First-principles data

1. Al$_3$Fe$_4$GaGe$_4$ (I4mm, tetragonal): SevenNet-l3i5 (machine-learned potential) Hill shear modulus 33.97 GPa, E$_{Hill}$ 93.66 GPa, highest Γ-point phonon frequency of the simulation cell 294.8 cm^-1, mixing enthalpy with respect to P4/nmm FeAlGe and P4/nmm FeGaGe -2.393 meV atom⁻¹, polycrystalline Poisson's ratio ν (Hill average) 0.379, longitudinal wave velocity of the polycrystalline aggregate 5.236 km s⁻¹
2. AgAuNi$_3$Sn (R3m, rhombohedral): PET-OMat-S (machine-learned potential) Hill shear modulus 24.79 GPa, E$_{Hill}$ 69.19 GPa, highest Γ-point phonon frequency of the simulation cell 295.9 cm^-1, polycrystalline Poisson's ratio ν (Hill average) 0.395, longitudinal wave velocity of the polycrystalline aggregate 3.634 km s⁻¹, speed of sound (shear waves, polycrystal) 1.513 km s⁻¹
3. Ca$_2$CdF$_2$Se$_2$ (P-4m2, tetragonal): PET-MAD-S 1.6 (machine-learned potential) Hill shear modulus 29.40 GPa, E$_{Hill}$ 75.64 GPa, elastic modulus C$_{11}$ 117.5 GPa, elastic modulus C$_{12}$ 20.64 GPa, elastic modulus C$_{13}$ 39.46 GPa, elastic modulus C$_{33}$ 97.47 GPa
4. MgSc2HfO6 (R3): GGA-PBEsol Hill shear modulus 80.42 GPa, E$_{Hill}$ 208.5 GPa, elastic modulus C$_{11}$ 304.7 GPa, elastic modulus C$_{12}$ 145.4 GPa, elastic modulus C$_{13}$ 102.8 GPa
5. In2Ga2Se3Te (R3m): SevenNet-l3i5+D3(BJ) (machine-learned potential) Hill shear modulus 11.23 GPa, E$_{Hill}$ 29.52 GPa, elastic modulus C$_{11}$ 61.58 GPa, elastic modulus C$_{12}$ 30.13 GPa, elastic modulus C$_{13}$ 12.16 GPa, elastic modulus C$_{33}$ 30.37 GPa
6. Bi$_2$Ru$_3$Ti$_2$ (R3m, rhombohedral): GGA-PBEsol Hill shear modulus 68.34 GPa, E$_{Hill}$ 181.2 GPa, elastic modulus C$_{11}$ 273.4 GPa, elastic modulus C$_{12}$ 133.0 GPa, elastic modulus C$_{13}$ 122.0 GPa
7. Na$_8$SSe$_3$ (Pm-3m, cubic): GGA-PBEsol Hill shear modulus 16.08 GPa, E$_{Hill}$ 40.20 GPa, highest Γ-point phonon frequency of the simulation cell 234.6 cm^-1, mixing enthalpy with respect to Fm-3m Na$_2$S and Fm-3m Na$_2$Se 2.957 meV atom⁻¹, polycrystalline Poisson's ratio ν (Hill average) 0.250, longitudinal wave velocity of the polycrystalline aggregate 4.387 km s⁻¹
8. AsIn$_8$P$_7$ (R3m, rhombohedral): GGA-PBEsol Hill shear modulus 31.50 GPa, E$_{Hill}$ 81.40 GPa, elastic modulus C$_{11}$ 114.1 GPa, elastic modulus C$_{12}$ 44.20 GPa, elastic modulus C$_{13}$ 37.16 GPa
9. LaYCu2Ga6 (Amm2): MACE-MPA-0 (machine-learned potential) Hill shear modulus 41.28 GPa, E$_{Hill}$ 104.8 GPa, polycrystalline Poisson's ratio ν (Hill average) 0.269, longitudinal wave velocity of the polycrystalline aggregate 4.376 km s⁻¹, speed of sound (shear waves, polycrystal) 2.460 km s⁻¹, θ$_D$ from the mean sound velocity 306.4 K
10. Rh2PtCuAl4 (R-3m): PET-OMat-S (machine-learned potential) Hill shear modulus 48.94 GPa, E$_{Hill}$ 133.9 GPa, elastic modulus C$_{11}$ 272.1 GPa, elastic modulus C$_{12}$ 129.2 GPa, elastic modulus C$_{13}$ 107.5 GPa, elastic modulus C$_{33}$ 294.2 GPa
11. GaPtZn$_2$ (P6$_3$/mmc, hexagonal): PET-OMat-S (machine-learned potential) Hill shear modulus 37.85 GPa, E$_{Hill}$ 102.2 GPa, elastic modulus C$_{11}$ 187.1 GPa, elastic modulus C$_{12}$ 114.1 GPa, elastic modulus C$_{13}$ 60.98 GPa, elastic modulus C$_{33}$ 180.4 GPa
12. B$_2$C$_2$Sr (I4/mcm, tetragonal): PET-OMAD-S (machine-learned potential) Hill shear modulus 94.01 GPa, E$_{Hill}$ 228.4 GPa, elastic modulus C$_{11}$ 384.9 GPa, elastic modulus C$_{12}$ 178.8 GPa, elastic modulus C$_{13}$ 29.03 GPa, elastic modulus C$_{33}$ 151.8 GPa
13. Hg2Cd4S3Se3 (P3m1): GGA-PBEsol Hill shear modulus 15.51 GPa, E$_{Hill}$ 42.58 GPa, elastic modulus C$_{11}$ 78.11 GPa, elastic modulus C$_{12}$ 48.80 GPa, elastic modulus C$_{13}$ 39.70 GPa, elastic modulus C$_{33}$ 87.12 GPa
14. H$_2$Rb$_2$S (C2/c, monoclinic): GGA-PBEsol Hill shear modulus 7.80 GPa, E$_{Hill}$ 20.46 GPa, polycrystalline Poisson's ratio ν (Hill average) 0.311, longitudinal wave velocity of the polycrystalline aggregate 3.074 km s⁻¹, speed of sound (shear waves, polycrystal) 1.610 km s⁻¹
15. ZrAuCu2 (Pmm2): EAM (force field) (remark: doubtful: it relaxed to a cell whose proportions differ from the given one's by over 8%) Hill shear modulus 28.52 GPa, E$_{Hill}$ 79.39 GPa, polycrystalline Poisson's ratio ν (Hill average) 0.392, longitudinal wave velocity of the polycrystalline aggregate 3.833 km s⁻¹, speed of sound (shear waves, polycrystal) 1.617 km s⁻¹, θ$_D$ from the mean sound velocity 216.9 K
16. CuFe$_2$MnN (P4/mmm, tetragonal): MACE-MPA-0 (machine-learned potential) Hill shear modulus 83.63 GPa, E$_{Hill}$ 216.4 GPa, elastic modulus C$_{11}$ 316.4 GPa, elastic modulus C$_{12}$ 151.7 GPa, elastic modulus C$_{13}$ 97.69 GPa, elastic modulus C$_{33}$ 265.8 GPa
17. Zr2CAs (P63/mmc): SevenNet-l3i5 (machine-learned potential) Hill shear modulus 74.47 GPa, E$_{Hill}$ 191.9 GPa, elastic modulus C$_{11}$ 240.5 GPa, elastic modulus C$_{12}$ 99.85 GPa, elastic modulus C$_{13}$ 116.6 GPa, elastic modulus C$_{33}$ 213.3 GPa
18. Ti4Ga3 (P6/mmm): SevenNet-0 (machine-learned potential) Hill shear modulus 44.66 GPa, E$_{Hill}$ 119.1 GPa, elastic modulus C$_{11}$ 184.6 GPa, elastic modulus C$_{12}$ 96.27 GPa, elastic modulus C$_{13}$ 84.99 GPa, elastic modulus C$_{33}$ 171.1 GPa
19. AgCuHf$_2$ (P4mm, tetragonal): PET-MAD-S 1.6 (machine-learned potential) Hill shear modulus 52.09 GPa, E$_{Hill}$ 136.8 GPa, elastic modulus C$_{11}$ 162.6 GPa, elastic modulus C$_{12}$ 107.0 GPa, elastic modulus C$_{13}$ 99.75 GPa, elastic modulus C$_{33}$ 159.8 GPa
20. Hf2V3Pt (R-3m): PET-OMAD-S (machine-learned potential) Hill shear modulus 64.83 GPa, E$_{Hill}$ 172.3 GPa, elastic modulus C$_{11}$ 235.5 GPa, elastic modulus C$_{12}$ 132.1 GPa, elastic modulus C$_{13}$ 124.1 GPa, elastic modulus C$_{33}$ 286.1 GPa
21. AgCu$_2$Pt (P4mm, tetragonal): EAM (force field) (remark: doubtful: it relaxed to a cell whose proportions differ from the given one's by over 8%) Hill shear modulus 42.62 GPa, E$_{Hill}$ 115.5 GPa, elastic modulus C$_{11}$ 212.4 GPa, elastic modulus C$_{12}$ 86.21 GPa, elastic modulus C$_{13}$ 115.3 GPa, elastic modulus C$_{33}$ 149.2 GPa
22. N$_6$Nb$_5$V (R32, rhombohedral): SevenNet-l3i5 (machine-learned potential) Hill shear modulus 144.1 GPa, E$_{Hill}$ 368.9 GPa, elastic modulus C$_{11}$ 439.8 GPa, elastic modulus C$_{12}$ 203.3 GPa, elastic modulus C$_{13}$ 128.2 GPa, elastic modulus C$_{33}$ 750.8 GPa
23. HfSe$_4$Ti (Pmn2$_1$, orthorhombic): GGA-PBEsol Hill shear modulus 30.52 GPa, E$_{Hill}$ 72.48 GPa, highest Γ-point phonon frequency of the simulation cell 257.6 cm^-1, polycrystalline Poisson's ratio ν (Hill average) 0.188, longitudinal wave velocity of the polycrystalline aggregate 3.535 km s⁻¹, speed of sound (shear waves, polycrystal) 2.192 km s⁻¹
24. Y4AsBi3 (Cmmm): PET-MAD-S 1.6 (machine-learned potential) Hill shear modulus 33.12 GPa, E$_{Hill}$ 82.63 GPa, highest Γ-point phonon frequency of the simulation cell 168.2 cm^-1, polycrystalline Poisson's ratio ν (Hill average) 0.247, longitudinal wave velocity of the polycrystalline aggregate 3.657 km s⁻¹, speed of sound (shear waves, polycrystal) 2.118 km s⁻¹
25. Rb2CN2 (C2/m): GGA-PBEsol Hill shear modulus 10.43 GPa, E$_{Hill}$ 27.99 GPa, polycrystalline Poisson's ratio ν (Hill average) 0.341, longitudinal wave velocity of the polycrystalline aggregate 3.527 km s⁻¹, speed of sound (shear waves, polycrystal) 1.731 km s⁻¹
26. Ca$_2$NbO$_6$Sc (R-3, rhombohedral): SevenNet-l3i5 (machine-learned potential) (remark: doubtful: the cell is unstable against strain in DFT) Hill shear modulus 40.59 GPa, E$_{Hill}$ 111.4 GPa, elastic modulus C$_{11}$ 274.7 GPa, elastic modulus C$_{12}$ 121.5 GPa, elastic modulus C$_{13}$ 81.69 GPa, elastic modulus C$_{33}$ 207.9 GPa
27. CRuTa (P-62m, hexagonal): PET-OMAD-S (machine-learned potential) Hill shear modulus 121.9 GPa, E$_{Hill}$ 325.2 GPa, elastic modulus C$_{11}$ 491.9 GPa, elastic modulus C$_{12}$ 202.6 GPa, elastic modulus C$_{13}$ 282.4 GPa, elastic modulus C$_{33}$ 427.6 GPa
28. TaCo2Cu (P4/mmm): SevenNet-l3i5 (machine-learned potential) Hill shear modulus 68.14 GPa, E$_{Hill}$ 185.0 GPa, elastic modulus C$_{11}$ 327.7 GPa, elastic modulus C$_{12}$ 102.5 GPa, elastic modulus C$_{13}$ 203.5 GPa, elastic modulus C$_{33}$ 293.7 GPa
29. O$_6$Os$_2$Sr (P-31m, trigonal): MACE-MPA-0 (machine-learned potential) Hill shear modulus 33.28 GPa, E$_{Hill}$ 88.06 GPa, elastic modulus C$_{11}$ 183.1 GPa, elastic modulus C$_{12}$ 99.56 GPa, elastic modulus C$_{13}$ 46.91 GPa, elastic modulus C$_{33}$ 82.81 GPa
30. Cd$_4$S$_3$Te (Cm, monoclinic): LDA Hill shear modulus 16.48 GPa, E$_{Hill}$ 45.10 GPa, polycrystalline Poisson's ratio ν (Hill average) 0.368, longitudinal wave velocity of the polycrystalline aggregate 3.871 km s⁻¹, speed of sound (shear waves, polycrystal) 1.767 km s⁻¹
31. Al$_2$HfMgO$_6$ (R3, rhombohedral): GGA-PBEsol Hill shear modulus 102.5 GPa, E$_{Hill}$ 259.9 GPa, elastic modulus C$_{11}$ 370.5 GPa, elastic modulus C$_{12}$ 163.4 GPa, elastic modulus C$_{13}$ 95.17 GPa
32. CaCoLaNi (Amm2, orthorhombic): PET-OMat-S (machine-learned potential) Hill shear modulus 19.24 GPa, E$_{Hill}$ 49.84 GPa, polycrystalline Poisson's ratio ν (Hill average) 0.295, longitudinal wave velocity of the polycrystalline aggregate 3.463 km s⁻¹, speed of sound (shear waves, polycrystal) 1.866 km s⁻¹, θ$_D$ from the mean sound velocity 220.4 K